DFT results

Ba₃Zr₂PbO₉ (P3̄m1, No. 164) by HSE06 hybrid DFT → theoretical electronic band gap 4.42 eV
RhPt (Pm-3m) by r2SCAN meta-GGA → theoretical electronic band gap 0.00 eV
Ba₃Sr₃SSe₃Te₂ (Cm, No. 8) by r2SCAN+SOC → energy of mixing ΔE_mix (reference states: Ba₆SSe₃Te₂ and Sr₆SSe₃Te₂, both in space group C2/m) 5.973 meV atom⁻¹
ZnAgIn₂Al₆ (Amm2, No. 38) by PET-MAD-S 1.6 (machine-learned potential) → highest Γ-point phonon frequency of the simulation cell 371.3 cm⁻¹, energy of mixing ΔE_mix (reference states: ZnInAl₃ and AgInAl₃, both in space group Cm) -1.492 meV atom⁻¹
BaCu₂As₂ (P4/nmm, No. 129) by PET-OMAD-S (machine-learned potential) → minimum optical phonon frequency ω_min at the Γ point (imaginary modes negative) 29.07 cm⁻¹
Ba₂ZnO₂BrCl (Cm, No. 8) by MACE-MPA-0 (machine-learned potential) → bulk elastic modulus 32 GPa
TiNb₂TaC₃ (R3m, No. 160) by MACE-MPA-0 (machine-learned potential) → E_f -0.62 eV per atom
Rh₂NiIn₄ (I4/mmm, No. 139) by r2SCAN meta-GGA → basal-plane resistivity due to electron-phonon scattering at 300 K 15.71 μΩ cm, ρph(300 K) along c 24.00 μΩ cm, electron-phonon coupling constant λ 0.408, electron mean free path at 300 K 7.708 nm
HfNi₂Si₂ (I4/mmm, No. 139), at 10 GPa by r2SCAN meta-GGA → cell volume per atom 12.7 Å^3/atom
Li₂BaGeSe₂S₂ (Fmm2, No. 42) by EV93 → electron effective mass m* 0.49 m_e
Ti₆AgAl (P6̄m2, No. 187) by r2SCAN meta-GGA (remark: doubtful) → basal-plane resistivity due to electron-phonon scattering at 300 K 172.2 μΩ cm, ρph(300 K) along c 197.5 μΩ cm, electron-phonon coupling constant λ 0.890, electron mean free path at 300 K 0.970 nm
Ca₂ThTe₄ (Cmmm, No. 65) by r2SCAN+D3(BJ)-ATM (remark: doubtful) → electron effective mass m* 0.50 m_e
YC (yttrium monocarbide) (R3̄m, No. 166), on the lattice of YB by DFT-LDA → electronic DOS in a window of about ±0.2 eV centered on the Fermi energy 0.511 states/eV per atom, avg. Fermi velocity vF 4.493 10⁵ m/s
CdY₂Ag (P4/mmm, No. 123), +1.2% biaxial strain in the (001) plane by r2SCAN meta-GGA (remark: without LO-TO splitting) → highest Γ-point phonon frequency 146 cm⁻¹
Ti₃Co₂In₃ (P6̄2m, No. 189) by r2SCAN meta-GGA → cell volume per atom 16.4 Å^3/atom
RuRh₃Al₄ (P4/mmm, No. 123) by vdW-DF-cx → electronic DOS in a window of about ±0.2 eV centered on the Fermi energy 0.231 states/eV per atom
Ba₂ReH₇ (Cm, No. 8), +1.6% biaxial strain in the (001) plane, other dimensions held by WC → theoretical electronic band gap 1.35 eV
AgAuAs2O4 (Pm) by DFT (PBEsol) (remark: doubtful) → directional harmonic mean hole mass ⟨1/mh*⟩⁻¹ 0.573 m_e
MgSnBi₂ (I4̄2d, No. 122) by DFT (PBEsol) → bulk elastic modulus 33 GPa
ordered Si₀.₄₃₇₅Ge₀.₅₆₂₅ (P3m1, No. 156) by r2SCAN meta-GGA → cell volume per atom 21.5 Å^3/atom
In₂PBi (I4̄2d, No. 122) by DFT (PBEsol) → E_f -0.04 eV per atom
Zr₂TiS₆ (C2/m, No. 12) by r2SCAN+rVV10 → cell volume per atom 21.7 Å^3/atom
ZrRuGa (P6̄2m, No. 189) by r2SCAN+SOC → E_f -0.72 eV per atom
CO₂ (carbon dioxide) (R3̄m, No. 166), at 6 GPa by MACE-MPA-0+D3(BJ) (machine-learned potential) → minimum optical phonon frequency ω_min at the Γ point (imaginary modes negative) 205.2 cm⁻¹
CrSnO₄ (Cmmm, No. 65) by DFT (PBEsol) → total magnetic moment per atom 0.33 μB/atom
Sc2InAlN4 (C2/m) by HSE06 hybrid DFT → theoretical electronic band gap 2.77 eV
PtPd₆Au (Fm3̄m, No. 225) by r2SCAN+SOC → E_f -0.05 eV per atom
Rh₂NiSb (I4/mmm, No. 139) by SevenNet-l3i5 (machine-learned potential) (remark: without LO-TO splitting) → highest Γ-point phonon frequency 176 cm⁻¹
MoW3O12 (P1) by r2SCAN meta-GGA → vL (polycrystal) 3.981 km/s, transverse sound velocity vt of the polycrystalline aggregate 2.610 km/s, θD from the mean sound velocity 359.9 K
PbSi₅C₆ (Pmm2, No. 25) by GFN1-xTB (tight binding) → minimum optical phonon frequency ω_min at the Γ point (imaginary modes negative) 102.0 cm⁻¹
SnZrCl6 (R-3), +0.8% uniaxial strain along [0001] by DFT (PBEsol) (remark: without LO-TO splitting) → highest Γ-point phonon frequency 321 cm⁻¹
AgHg₂GaSe₃S (Cm, No. 8) by r2SCAN meta-GGA → unit cell dimension a 8.527 Å, unit cell dimension b 8.524 Å, lattice parameter c 7.136 Å, D_calc 6.708 g/cm^3, average nearest-neighbor distance 2.446 Å, conventional unit-cell parameter β 126.0 degrees